Q: What does PBEsol give for Sb substituting for S (site 3 of 4) in MgZn4S4Te (R3m, #160) (1 in 16) (remark: doubtful)?
A: The total spin moment ms of the cell is 0.102 μ_B and the highest spin magnetic moment among all atomic sites is 0.021 μ_B.